Simulation summary

Crystal & Space group & Method & Modulus of the gold nuclear quadrupole coupling e²Qq/h [MHz] & Highest nuclear quadrupole resonance frequency of gold [MHz] \\
\hline
Al3AuRhNiHf3 & P-6 & r²SCAN & 288 & 144 \\
Au2Pd6Zr & P42/mnm & r²SCAN & 146 & 72.9 \\